When an ordered monolayer of the silanetriol C12H28O3Si (O-H* + R-Si(OH)3 → O-Si(OH)2R* + H2O, R = dodecyl) on hydroxylated rutile SnO2(110), with 4.7 terminal OH and 4.7 bridging OH per nm² is calculated with rev-vdW-DF2 (remark: this kind of calculation missed its lab check; sensitive to the slab's thickness; the silanes aren't cross-linked; at one density or more, includes a rearrangement of the surface), the packing density with the lowest energy per molecule (out of 3.11 and 4.66) is 3.11 molecules/nm².